First-principles data

Hf6IrSn (R-3); DFT-r2SCAN; bare conduction-electron plasma energy E<sub>p</sub> 2.58 eV; minimum Drude plasma frequency over polarization directions 2.33 eV; first (lowest) plasmon energy 16.51 eV; solar absorptivity of the opaque material 43 %; daylight transmission at 10 nm thickness 21 %; width of the hyperbolic frequency range 0.00 eV
Y<sub>4</sub>Pd<sub>3</sub>Al (Pmm2); DFT-r2SCAN; B<sub>0</sub> 80 GPa
SrRuIrAs2 (I-4m2); DFT-r2SCAN; mean imaginary part of the interband dielectric function from 800 to 2500 nm 12
Y<sub>3</sub>Bi<sub>2</sub>As (P-3m1); r2SCAN+rVV10; ε<sub>2</sub> at 3 eV excluding the intraband (Drude) term 11; ε<sub>2</sub> at 5 eV excluding the intraband (Drude) term 9.9